| formula | method | remark | adatom–Si bond length (shortest) at the most stable site [angstrom] | adsorption height at the most stable site, measured from the clean surface's topmost atom [angstrom] | q_Bader at the most stable adsorption site [e] | adatom local spin magnetic moment, magnitude, by Hirshfeld analysis at the energetically most favorable site [Bohr magnetons] |
|---|---|---|---|---|---|---|
| isolated Co adatom on Cl-terminated Si(100)-(2×1) (one Cl per dimer atom) | r2SCAN+rVV10 | it lies within the top layers, so is no ordinary adatom; functionals disagree on its spin | 2.23 | -2.15 | -0.31 | 0.94 |
| Pt/NiSi(010) (single adatom, clean surface, Pnma setting with b shortest) | r2SCAN+rVV10 | the thin slab distorts; the surface is metastable, as it has a lower form | 2.33 | 0.58 | -1.32 | 0.00 |